## Mn2Fe4PdNi5 (P2/m), neutral Fe vacancy (next to 2 Fe, 2 Mn and 8 Ni), 24-atom cell, from the pure elements
PET-OMat-S (machine-learned potential) results
formation energy: 1.5 eV

## ordered Cd0.5Zn0.5S (No. 119)
PBEsol results
computed widest gap near the Fermi level: 1.324 eV
computed gap between filled and empty levels: 1.324 eV

## Zn4SnPbGe2As8 (No. 5)
PET-MAD-S 1.6+D3(BJ) (machine-learned potential) results
transverse speed of sound in a polycrystal: 2.446 km/s
elastic Debye temperature: 281.7 K

## ThCr2Si2-type SmCo2Si2(101), film thickness 3.6 Å
SOGGA results
remark: doubtful: it includes the strain energy of another functional's geometry
surface energy: 2.3 J/m²

## ZrRh5Si (P4/mmm), Fe substituting for Rh (11-fold site), 1 in 20
PBEsol results
density of states within about 0.4 eV of the Fermi level: 0.869 states/eV per atom
spin polarisation near the Fermi level: -4.46 %
net spin moment of the cell: 3.081 μB
largest spin moment on one atom: 2.674 μB

## CaSnGeP2 (No. 160)
HSE03 results
remark: doubtful
refractive index at 589 nm: 4.294

## PuTe (Fm-3m), Y substituting for Pu, 1 in 16
PET-OMat-S (machine-learned potential) results
substitution energy: -0.4 eV

## CsRbMnI6 (No. 216)
PBEsol results
volume: 38 Å³ per atom

## TiMoC (No. 160), B replacing C (site 2 of 2), site fraction 1/8
WC results
remark: doubtful: it includes the strain energy of another functional's geometry
substitution energy: 0.7 eV

## B1 gallium(III) arsenide
HSE06 results
density of states within about 0.4 eV of the Fermi level: 0.441 states/eV per atom

## tetrataenite (NiFe), Ir replacing Fe, site fraction 1/16
r²SCAN results
substitution energy: -0.1 eV

## Mn5CuGe2 (No. 38)
PBEsol results
density of states within about 0.4 eV of the Fermi level: 0.949 states/eV per atom
spin polarisation near the Fermi level: 27.03 %
largest spin moment on one atom: 1.929 μB
energy of mixing from Mn3Ge and Cu3Ge in the P63/mmc structure: 45.73 meV/atom